We ran r²SCAN+rVV10 on a surface Al atom (bonded to 6 Al, and to Cl of the adsorbate; 0.3 Å above the adsorbate-free surface's top heavy atom; one of 4 alike) beside intact adsorbed MoCl5 on bare Al(111) (coverage 0.91 per nm²) (remark: may be in another magnetic state) and found that its shortest bond length Al-Al is 2.83 Å, its longest bond length Al-Al is 2.91 Å and its bond length Al-Cl (to the adsorbate) is 2.34 Å.